First-principles data

## beta-TeI, scheme: MBD, parts: chains
HSE06+TS results
interchain E_b (HSE06+TS): 178 meV/Å

## CuScSe₂ (100) surface (Pnma, #62)
r²SCAN+rVV10 results
E_vac − E_VBM: 5.67 eV

## cubic Laves phase TiCo₂
r2SCAN results
net spin moment: 0.69 Bohr magnetons per atom

## Fe₃Co (P-6m2, #187)
r2SCAN results
formation energy: 0.15 eV atom⁻¹

## Li4Ti7O16 (Pnnm)
r²SCAN+U results
elastic shear modulus: 58 GPa
elastic modulus: 144 GPa

## half-Heusler ScPdSb
r²SCAN+rVV10 results
formation energy: -1.14 eV atom⁻¹

## Zn₃BeS₄ (R3m, #160)
G0W0@r²SCAN results
theoretical difference between the direct and fundamental G0W0 band gaps without excitonic effects: 0.00 eV

## GdCoAl₄ (Pmma, #51)
r2SCAN results
volume per atom: 17.0 Å³/atom